r²SCAN+rVV10 with HSE06 band edges predicts that the orthorhombic Ba₅Sb₄(100)/cubic Xe(100) interface, lattice match 2 has a valence band offset Ev(Ba₅Sb₄) − Ev(Xe) of 3.98 eV and a conduction band offset Ec(Ba₅Sb₄) − Ec(Xe) of -2.28 eV. r²SCAN+rVV10 with HSE06 band edges gives the cubic KF(100)/tetragonal AcOCl(001) interface a valence band offset Ev(KF) − Ev(AcOCl) of -1.94 eV and a conduction band offset Ec(KF) − Ec(AcOCl) of 0.772 eV. r²SCAN+rVV10 with HSE06 band edges predicts that the cubic LiF(100)/cubic CuI(100) interface has a valence band offset Ev(LiF) − Ev(CuI) of -3.71 eV and a conduction band offset Ec(LiF) − Ec(CuI) of 5.58 eV. r²SCAN+rVV10 with HSE06 band edges gives Fm-3m NaBr(100) on P21/c As2Se3(010) a valence band offset Ev(NaBr) − Ev(As₂Se₃) of -1.33 eV and a conduction band offset Ec(NaBr) − Ec(As₂Se₃) of 2.04 eV. r²SCAN+rVV10 with HSE06 band edges predicts that the tetragonal BiOF(001)/4H SiC(11-20) interface has a valence band offset Ev(BiOF) − Ev(SiC) of -2.83 eV and a conduction band offset Ec(BiOF) − Ec(SiC) of -1.77 eV. r²SCAN+rVV10 with HSE06 band edges predicts that the cubic Ba₂MgWO₆(100)/cubic NiO(100) interface has a valence band offset Ev(Ba₂MgWO₆) − Ev(NiO) of -1.51 eV and a conduction band offset Ec(Ba₂MgWO₆) − Ec(NiO) of -1.85 eV. r²SCAN+rVV10 with HSE06 band edges predicts that the hexagonal InN(0001)A/cubic HfO₂(111) interface has a valence band offset Ev(InN) − Ev(HfO₂) of 2.66 eV and a conduction band offset Ec(InN) − Ec(HfO₂) of -2.09 eV. r²SCAN+rVV10 with HSE06 band edges gives the cubic RbCaF₃(100)/tetragonal ZnIn₂Te₄(001) interface, lattice match 2 a valence band offset Ev(RbCaF₃) − Ev(ZnIn₂Te₄) of -4.80 eV and a conduction band offset Ec(RbCaF₃) − Ec(ZnIn₂Te₄) of 2.47 eV. r²SCAN+rVV10 with HSE06 band edges predicts that the cubic KMgF₃(100)/rhombohedral LiCoO₂(10-14) interface has a valence band offset Ev(KMgF₃) − Ev(LiCoO₂) of -3.72 eV and a conduction band offset Ec(KMgF₃) − Ec(LiCoO₂) of 1.82 eV. r²SCAN+rVV10 with HSE06 band edges predicts that the trigonal SnS₂(0001)/orthorhombic CrSBr(001) interface has a valence band offset Ev(SnS₂) − Ev(CrSBr) of -0.339 eV and a conduction band offset Ec(SnS₂) − Ec(CrSBr) of 0.211 eV. r²SCAN+rVV10 with HSE06 band edges predicts that the cubic NaI(110)/tetragonal HgCdTe₂(100) [zincblende (110)] interface, lattice match 4 has a valence band offset Ev(NaI) − Ev(HgCdTe₂) of -1.68 eV and a conduction band offset Ec(NaI) − Ec(HgCdTe₂) of 2.35 eV. r²SCAN+rVV10 with HSE06 band edges gives the rhombohedral NaYS₂(10-14)/rhombohedral NaHoS₂(10-14) interface (remark: 4f levels left out) a valence band offset Ev(NaYS₂) − Ev(NaHoS₂) of -0.126 eV and a conduction band offset Ec(NaYS₂) − Ec(NaHoS₂) of -0.0544 eV.